According to r2SCAN meta-GGA, InNbHf (110) (I4mm, tetragonal) (17.5-Å-thick slab) has a surface energy of 1.8 J/m^2.
According to r2SCAN+SOC, InScLa (P4/nmm, tetragonal) has a volume per atom of 30 Å³/atom.
At the vdW-DF3-opt2 level, CrB-type strontium monogermanide shows a calculated bandgap energy of 0.0 eV.
At the MS-B86bl level, an antimony dopant on a silicon site (Sb_Si) in SiBi3S6 (Cmc21, orthorhombic) (1 of 4 replaced) shows a ΔE_sub of 0.5 eV.
At the HSE06 hybrid DFT level, a gallium dopant on a boron site (Ga_B) (3-fold site) in Ti3B4 (C2/m, monoclinic) (1 of 20 replaced) shows a D(E) averaged from about 0.4 eV below to about 0.4 eV above E_F of 0.250 states/eV per atom.
According to r2SCAN+SOC, SnNbTi2 (Ama2, orthorhombic) has a D(E) averaged from about 0.4 eV below to about 0.4 eV above E_F of 1.288 states/eV per atom.
According to r2SCAN meta-GGA, Al2Ag2SO3 (C2, monoclinic) has a direction-averaged hole mass m_h (harmonic mean) of 1.892 m₀, a Voigt–Reuss–Hill shear modulus of 27.80 GPa, a Hill Young's modulus E_H of 75.76 GPa, a highest zone-center phonon frequency of the computed cell of 877.0 cm^-1, a Poisson's ratio (Hill) of 0.362 and an aggregate compressional wave velocity V_P of 5.082 km s⁻¹.
At the HSE06 hybrid DFT level, the (100) surface of HfZrAs2S2 (Imm2) (7.1 Å film) (remark: doubtful: it includes the strain energy of another functional's geometry) shows a surface energy of 1.4 J/m^2.
At the TM level, Te substituting for Pb in rock-salt PbSe (Fm-3m) (1 in 16) (remark: doubtful) shows a total magnetic moment per cell of 0.250 μB and a largest atomic spin magnetic moment of 0.085 μB.
At the r2SCAN meta-GGA level, MgCd2ZnO4 (C2/m) (remark: doubtful) shows a direction-averaged hole mass m_h (harmonic mean) of 0.906 m₀.
At the HSE06 hybrid DFT level, In6PtSr2 (10-10) (P-3m1, trigonal) (5.7-Å-thick slab) (remark: doubtful: it includes the strain energy of another functional's geometry) shows a surface energy of 0.5 J/m^2.
At the HSE06 hybrid DFT level, a neutral potassium vacancy (V_K) (6-fold site) in CdK4Br6 (R-3c, rhombohedral) (44-atom supercell) (remark: doubtful: the run may have ended in a false, metastable or unconverged electronic or spin state) shows a calculated widest DOS gap near the Fermi level E_F of 4.271 eV.
According to r2SCAN meta-GGA, Pd8Ta (100) (I4/mmm, tetragonal) (4.1-Å-thick slab) has a D(E) averaged from about 0.2 eV below to about 0.2 eV above E_F of 1.157 states/eV per atom.
According to HSE06 hybrid DFT, AlPSSe3 (P1, triclinic) has a calculated widest DOS gap near the Fermi level E_F of 2.567 eV and a calculated energy gap between occupied and unoccupied states of 2.567 eV.
According to GGA-PBEsol, AlCoMn2Sc2 (C2/m, monoclinic) has a D(E) averaged from about 0.4 eV below to about 0.4 eV above E_F of 0.981 states/eV per atom, a spin polarisation in the vicinity of the Fermi level of -0.86 %, a largest atomic spin magnetic moment of 0.892 μB and a mixing energy relative to Sc2Mn3Al and Sc2Co3Al in the R-3m structure of 13.67 meV/atom.
At the HSE06 hybrid DFT level, Hf substituting for Sc in Sc2NbPt9 (P4/mmm) (1 in 4) shows a D(E) averaged from about 0.4 eV below to about 0.4 eV above E_F of 0.211 states/eV per atom.
According to HISS, NiPdCo4 (010) (Amm2, orthorhombic) (7.6-Å-thick slab) has a net spin moment of 1.6 μB per atom.
At the HSEsol level, Cr4Mo3V2 (10-10) (P-3m1, trigonal) (14.5-Å-thick slab) (remark: doubtful: it includes the strain energy of another functional's geometry) shows a surface energy of 3.7 J/m^2.
At the BEEF-vdW level, Sn4AgAuNi2 (010) (C2/m, monoclinic) (4.1-Å-thick slab) shows a work function Φ of 4.6 eV.
According to GGA-PBEsol, MgCaS2O8 (P-3m1, trigonal) (remark: doubtful) has a direction-averaged hole mass m_h (harmonic mean) of 2.541 m₀.
According to MACE-MPA-0 (machine-learned potential), Ti2Ta2AlC3 (P3m1) has a Voigt–Reuss–Hill shear modulus of 137.5 GPa, a Hill Young's modulus E_H of 337.1 GPa, a c11 of 431.3 GPa, a c12 of 132.1 GPa, a c13 of 111.5 GPa and a c33 of 303.5 GPa.
At the PET-OMat-S (machine-learned potential) level, Ta6VHf2C6 (Immm, orthorhombic) shows a Voigt–Reuss–Hill shear modulus of 114.2 GPa, a Hill Young's modulus E_H of 291.8 GPa, a highest zone-center phonon frequency of the computed cell of 713.5 cm^-1, a mixing energy relative to HfTa2C2 and VTa2C2 in the Immm structure of 34.91 meV/atom, a Poisson's ratio (Hill) of 0.278 and an aggregate compressional wave velocity V_P of 5.331 km s⁻¹.
At the r2SCAN meta-GGA level, a neutral oxygen vacancy (V_O) (site 1 of 2) in MoBaO3 (P63/mmc, hexagonal) (40-atom supercell) shows a D(E) averaged from about 0.4 eV below to about 0.4 eV above E_F of 0.439 states/eV per atom.
At the GGA-PBEsol level, Ga4BP5 (R3m, rhombohedral) shows a frequency of the lowest Γ-point optical mode (negative values denote imaginary frequencies) of 60.79 cm^-1.
At the HSE06 hybrid DFT level, Mo substituting for V in VRh3 (Pm-3m) (1 in 8) shows a ΔE_sub of 0.8 eV.
At the HSE12s level, a sheet of Bi2Sb4Se3Te6 (Cm, monoclinic) (thickness of 2 layers) shows a calculated lowest direct bandgap of 0.806 eV and a direction-averaged hole mass m_h (harmonic mean) of 0.501 m₀.
According to GGA-PBEsol, ordered In0.5Al0.5Se (R3m, rhombohedral) has a c44 of 27.29 GPa, a Poisson's ratio (Hill) of 0.263, an aggregate compressional wave velocity V_P of 4.045 km s⁻¹, a polycrystalline transverse sound velocity of 2.295 km s⁻¹ and a θ_D from elastic constants of 268.8 K.
According to WC, a neutral copper vacancy (V_Cu) (next to 8 Cu and 6 Zn) in Zn3Cu4 (I4/mmm, tetragonal) (35-atom supercell) has a D(E) averaged from about 0.4 eV below to about 0.4 eV above E_F of 0.276 states/eV per atom.
At the HSEsol level, Co2Fe8Si (100) (C2/m, monoclinic) (13.7-Å-thick slab) shows a net spin moment of 2.4 μB per atom.
According to rVV10, neutral antisite silicon on the niobium sublattice (Si_Nb) in NiNbSi2 (P4/nmm, tetragonal) (32-atom supercell) has a D(E) averaged from about 0.4 eV below to about 0.4 eV above E_F of 0.565 states/eV per atom, a spin polarisation in the vicinity of the Fermi level of -4.08 % and a largest atomic spin magnetic moment of 0.151 μB.
At the LC-ωPBE level, a gallium dopant on a lead site (Ga_Pb) in lead zirconate (Imma, orthorhombic) (1 of 8 replaced) shows a calculated energy gap between occupied and unoccupied states of 6.795 eV and a total magnetic moment per cell of 1 μB.
At the r2SCAN meta-GGA level, a neutral palladium vacancy (V_Pd) (next to 4 Cr and 8 Pd) in Pd6CrMg (P4/mmm, tetragonal) (32-atom cell, chemical potentials of the pure elements) shows a formation enthalpy of 1.4 eV.